Ag (Fm-3m), interstitial Cl, under 1 bar each of HCl and H2, if no compound forms
functional: r2SCAN+rVV10 on rescaled r2SCAN geometries
remark: not checked against measurements
log₁₀ c_eq (dissolved Cl atoms per host atom, T = 100 °C): -45.5
log₁₀ c_eq (dissolved Cl atoms per host atom, T = 400 °C): -27.4
log₁₀ c_eq (dissolved Cl atoms per host atom, T = 800 °C): -18.9

WSi2 (I4/mmm), interstitial Cl, under 1 bar each of HCl and H2, if no compound forms
functional: r2SCAN+rVV10 on rescaled r2SCAN geometries
remark: not checked against measurements
log₁₀ c_eq (dissolved Cl atoms per host atom, T = 100 °C): -137.0
log₁₀ c_eq (dissolved Cl atoms per host atom, T = 400 °C): -78.3
log₁₀ c_eq (dissolved Cl atoms per host atom, T = 800 °C): -51.0

Ta2C (P-3m1), interstitial Cl, Cl takes a site of C and pushes that atom out, under 1 bar of Cl2, if no compound forms
functional: r²SCAN
remark: not checked against measurements; the lowest interstitial has a host atom off its site, which may take a high barrier to reach; in the undisturbed crystal it would dissolve less, bind to vacancies more strongly and perhaps move faster
log₁₀ c_eq (dissolved Cl atoms per host atom, T = 100 °C): -68.1
log₁₀ c_eq (dissolved Cl atoms per host atom, T = 400 °C): -39.6
log₁₀ c_eq (dissolved Cl atoms per host atom, T = 800 °C): -26.4

tungsten semicarbide (P3̄1m, No. 162), Cl interstitial defect, p(HCl) = p(H₂) = 1 bar, assuming no compound formation
functional: r2SCAN+rVV10 on rescaled r2SCAN geometries
remark: not checked against measurements
log₁₀ c_eq (dissolved Cl atoms per host atom, T = 100 °C): -87.9
log₁₀ c_eq (dissolved Cl atoms per host atom, T = 400 °C): -51.4
log₁₀ c_eq (dissolved Cl atoms per host atom, T = 800 °C): -34.4